Computed values

Compound, Space group, System, Method, off-diagonal fraction of the phonon thermal conductivity at 300 K in an r2SCAN+U BTE calculation with the mass of one atomic species changed [%], "4ph share of the total scattering rate of heat-carrying phonons at 300 K (r2SCAN+U phonon BTE, mass substitution on one element) [%]", "Phonon mean free path at 50% cumulative lattice thermal conductivity at 300 K (BTE, r2SCAN+U, one element's mass changed) [nm]", r²SCAN+U phonon BTE thermal conductivity in the a direction at 300 K with a modified mass for one atomic species [W/mK], "Lattice thermal conductivity along the b axis at 300 K (BTE, r2SCAN+U) with the atomic mass of one element modified [W/mK]", c-axis lattice thermal conductivity at 300 K from the Boltzmann transport equation in r2SCAN+U with the atomic mass of one element modified [W/mK]
RbNi₂GaO₆, #12, "temperature: 300, mass of: Ga, mass: 58.9", "Boltzmann equation in r2SCAN+U, with Ga's mass set to 58.9", 1.49, 8.1, 23.4, 20.40, 20.92, 2.89